DFT results

With ωB97M-V//PBE0-D3(BJ), we obtain for the gas-phase reaction [MoO2Cl2]2 → 2 MoO2Cl2 (remark: not checked against measurements; the dimer is a loose pair) a dissociation enthalpy (T = 298 K) of 23.1 kJ mol⁻¹, a G(products) − G(reactants) at 298 K and 1 bar of -27 kJ mol⁻¹, a G(products) − G(reactants) at 500 K and 1 bar of -65 kJ mol⁻¹ and a G(products) − G(reactants) at 700 K and 1 bar of -103 kJ mol⁻¹. With PBE0-D3(BJ), we obtain for the gas-phase reaction [BH2(vinyl)]2 → 2 BH2(vinyl) (remark: not checked against measurements) a dissociation enthalpy (T = 298 K) of 142.9 kJ mol⁻¹ and a reaction entropy at a temperature of 298 K and a pressure of 1 bar of 184 J/(mol K). With CCSD(T)//PBE0-D3(BJ), we obtain for the gas-phase reaction [BF3]2 → 2 BF3 (remark: not checked against measurements; the dimer is a loose pair) a dissociation enthalpy (T = 298 K) of 4.6 kJ mol⁻¹. Calculations on the gas-phase reaction [Cu(NMe2)]2 → 2 Cu(NMe2) with ωB97M(2)//PBE0-D3(BJ) (remark: not checked against measurements) yield a dissociation enthalpy (T = 298 K) of 271.0 kJ mol⁻¹.